crystal; case; theory; remark; result
the reaction Rh(CH2CHCH)* → Rh* + CH2CHCH* on Rh(211); -; harmonic transition-state theory on optB88-vdW//rev-vdW-DF2; "the same calculation in rev-vdW-DF2 missed its lab check on barriers; the saddle has no imaginary mode on a rigid slab"; "log10 of the forward rate constant in s⁻¹ (200 °C) 8.1; log10 of the forward rate constant in s⁻¹ (300 °C) 8.9; log10 of the forward rate constant in s⁻¹ (400 °C) 9.4; log10 of the backward rate constant in s⁻¹ (300 °C, per site at unit coverages) 10.7"
Mg-doped, O-deficient tetragonal ZrO2 (P42/nmc) with Mg on 6.25% of cation sites and compensating vacancies on 3.12% of O sites; coherent with the (111) plane of the polar phase at +2% biaxial strain, in its own most stable orientation, one SQS supercell (Zr30Mg2O62); r²SCAN+rVV10; "not checked against measurements; the tetragonal cell is distorted, and is tetragonal only on average"; mean optical permittivity 4.91